First-principles data

tetragonal Mg2SnZnO4 (space group I4mm)
functional: PBEsol
lattice parameter a: 3.079 angstrom
c-axis lattice parameter: 19.66 angstrom
ρ_calc: 5.287 g/cc
average nearest-neighbor distance: 2.072 angstrom
shortest Zn nearest-neighbour distance: 1.972 angstrom
largest Zn–ligand distance in the first coordination shell: 2.186 angstrom

monoclinic Mg10TlGa (space group C2), -3% (001) biaxial strain
functional: PBE
lattice parameter a: 10.48 angstrom
length of lattice vector b: 5.346 angstrom
c-axis lattice parameter: 9.855 angstrom
ρ_calc: 3.259 g/cc
average nearest-neighbor distance: 3.051 angstrom
shortest Ga nearest-neighbour distance: 3.041 angstrom

21R-silicon carbide, -0.8% (0001) biaxial strain
functional: PBE
lattice parameter a: 3.070 angstrom
c-axis lattice parameter: 53.22 angstrom
ρ_calc: 3.218 g/cc
average nearest-neighbor distance: 1.884 angstrom
shortest Si nearest-neighbour distance: 1.883 angstrom
largest Si–ligand distance in the first coordination shell: 1.901 angstrom
experiment: unstrained SiC (21R, R3m): a = 3.08, c = 52.89 Å; unstrained SiC (phase not stated): density 3160 kg/m³, or 3.16 g/cm³ (293 K, high purity)

cubic SrBaRu2O6 (space group Fm-3m), under an applied pressure of 4 GPa
functional: PBE
lattice parameter a: 7.944 angstrom
ρ_calc: 6.931 g/cc
average nearest-neighbor distance: 2.151 angstrom
shortest O nearest-neighbour distance: 1.986 angstrom
largest O–ligand distance in the first coordination shell: 1.986 angstrom
ΔV/V: -2.298 %

trigonal TiMo2NbS8 (space group P3m1)
functional: PBE+D3(BJ)
lattice parameter a: 3.222 angstrom
c-axis lattice parameter: 23.80 angstrom
ρ_calc: 4.574 g/cc
average nearest-neighbor distance: 2.420 angstrom
shortest S nearest-neighbour distance: 2.401 angstrom
largest S–ligand distance in the first coordination shell: 2.451 angstrom

hexagonal IrRhCu6 (space group P-6m2), +0.8% (0001) biaxial strain
functional: PBEsol
lattice parameter a: 5.207 angstrom
c-axis lattice parameter: 4.155 angstrom
ρ_calc: 11.51 g/cc
average nearest-neighbor distance: 2.559 angstrom
shortest Cu nearest-neighbour distance: 2.554 angstrom
largest Cu–ligand distance in the first coordination shell: 2.642 angstrom

rhombohedral InAlO3 (space group R32), -4.5% (0001) biaxial strain
functional: PBEsol
lattice parameter a: 4.959 angstrom
c-axis lattice parameter: 14.18 angstrom
ρ_calc: 6.263 g/cc
average nearest-neighbor distance: 1.941 angstrom
shortest O nearest-neighbour distance: 1.886 angstrom
largest O–ligand distance in the first coordination shell: 2.033 angstrom

rhombohedral Mg4Zn3O7 (space group R-3m)
functional: r²SCAN
lattice parameter a: 2.993 angstrom
c-axis lattice parameter: 51.33 angstrom
ρ_calc: 5.072 g/cc
average nearest-neighbor distance: 2.112 angstrom
shortest Mg nearest-neighbour distance: 2.095 angstrom
largest Mg–ligand distance in the first coordination shell: 2.111 angstrom

CoNi3Si8 (space group Pm-3m)
functional: PBE
lattice parameter a: 5.407 angstrom
ρ_calc: 4.828 g/cc
average nearest-neighbor distance: 2.329 angstrom
shortest Si nearest-neighbour distance: 2.323 angstrom
largest Si–ligand distance in the first coordination shell: 2.348 angstrom

monoclinic Si5C7 (space group Cm), -0.5% (010) biaxial strain
functional: r²SCAN
lattice parameter a: 12.63 angstrom
length of lattice vector b: 2.771 angstrom
c-axis lattice parameter: 7.248 angstrom
ρ_calc: 2.987 g/cc
average nearest-neighbor distance: 1.704 angstrom
shortest Si nearest-neighbour distance: 1.784 angstrom

rhombohedral RhCo3Si4 (space group R3)
functional: PBE
lattice parameter a: 6.370 angstrom
c-axis lattice parameter: 7.861 angstrom
ρ_calc: 7.071 g/cc
average nearest-neighbor distance: 2.341 angstrom
shortest Rh nearest-neighbour distance: 2.397 angstrom
largest Rh–ligand distance in the first coordination shell: 2.791 angstrom

hexagonal Mg3CrAl9Si5 (space group P-62m)
functional: PBE
lattice parameter a: 6.787 angstrom
c-axis lattice parameter: 7.707 angstrom